Formula; Symmetry; Case; Method; Final number of indium vacancies (V_In); Final number of phosphorus vacancies (V_P); Final count of defect atoms (interstitials + shifted atoms + antisites); Number of replacement atoms (excluding antisites); Final distance of the primary recoil atom from its original lattice site [Å]
InP (indium(III) phosphide); F4̄3m, cubic; P recoil, bonded to 4 In, 144-atom cell at 0 K, kicked along [0.75 0.4 1], 54° from pointing at a bonded neighbour, on a line that passes 1.4 Å from the P atom 3.9 Å ahead, one trajectory after a recoil of 10.9 eV; r²SCAN molecular dynamics; 0.00; 0.00; 2; 1; 3.9